Calculated properties

At the LDA level, TiTeS$_{2}$ (space group No. 31) shows a DOS within ~0.4 eV of E$_{F}$ of 0.223 states/eV per atom.
According to optB88-vdW, InCa$_{3}$O (space group No. 221) has a DOS within ~0.4 eV of E$_{F}$ of 0.556 states/eV per atom.
According to r2SCAN, WV2C2Si (space group P63/mmc) (on the lattice of WTi2C2Si) has a DOS within ~0.4 eV of E$_{F}$ of 0.821 states/eV per atom.
At the r2SCAN+rVV10 level, Mo$_{3}$W (space group No. 12) shows a DOS within ~0.4 eV of E$_{F}$ of 0.561 states/eV per atom.